First-principles data

PET-MAD-S 1.6 (machine-learned potential) predicts that rhombohedral Ga5P2AsSb2 in R3m has an incompressibility of 62 GPa.

DFT (PBEsol) predicts that Nb4Ni4SiGe3 in I4mm has a cell volume per atom of 13.9 Å3/atom.